Computed values

- Nb2BaO5 (space group #141), wavelength: 633, thickness: 10: DFT-PBEsol least plasma energy over polarisations 1.71 eV, ratio of the second-greatest to the greatest of the three principal plasma energies 1, width of the clear window above the lowest plasmon 1.29 eV, reflectance at 633 nm 55 %, plasmonic quality −ε1/ε2 at 633 nm 0.38, lightness L* 49
- MnBr3 (space group R3): r2SCAN+U+rVV10 computed band gap 0.08 eV
- NbInS2 (space group #187): r2SCAN+rVV10, from the optical spectrum plasma energy of the free electrons 2.18 eV
- Cu3Ca2O5 (space group #65): rev-vdW-DF2 density 4.92 g/cm³, states at Fermi level 0.332 per eV per atom